Simulation summary

Q: What does r2SCAN+rVV10 give for Ba,Mo-codoped polar orthorhombic HfO2 (Pca2₁) with 6.25% Ba and 6.25% Mo on the cation sites (stress-free, one SQS (Hf28Ba2Mo2O64), homogeneous switching, polar layers become spacers and spacers become polar)?
A: The mean anion displacement relative to the cations is 0.548 Å and the Z* of an anion averaged over its travel is -1.97 e.